DFT results

B2GP-PLYP-D3(BJ)//ωB97X-D3(BJ) run on dissociation of gaseous Si2H5(NiPr2) into SiH2(NiPr2) and SiH3, parent molecule: (diisopropylamino)disilane (remark: not checked against measurements) finished: bond dissociation energy at 0 K = 3.09 eV
DFT-LDA run on polar orthorhombic (Pca21) HfO2 with Nd on 18.8% of the cation sites and compensating vacancies on 4.69% of the O sites, stress-free, one quasi-random Hf26Nd6O61 cell (remark: not checked against measurements; the polar phase is strongly distorted) finished: Hill bulk modulus = 218 GPa, Hill shear modulus = 93 GPa
HSE06 hybrid DFT run on N on O's site in amorphous In-Ga oxide (In:Ga = 1:5), at an O site originally bonded to Ga at 1.89 Å, Ga at 1.93 Å, Ga at 2.06 Å, Ga at 2.28 Å (remark: a learned potential made the glass; not checked against measurements, and a related check on crystals missed; a single hole may be bound too weakly; one site in one model; includes a lasting rearrangement of the glass) finished: transition level below conduction band (+1/0) = 1.51 eV, transition level above valence band (+1/0) = 1.64 eV
r2SCAN ΔSCF run on monoclinic HfO2(001) between TaC(001) electrodes, O atom (bonded to 4 Hf at 2.07 to 2.36 Å; 5.0 Å into the monoclinic HfO2(001) from the electrode's outer plane) in a stack (remark: atoms' shifts narrowly missed their lab check; one small model of the interface; the shift's zero is unsure by a few tenths of an eV) finished: core-level O 1s binding-energy shift (relative to the mean line 3 to 5.5 Å from the metal in the monoclinic HfO2(001)) = 0.36 eV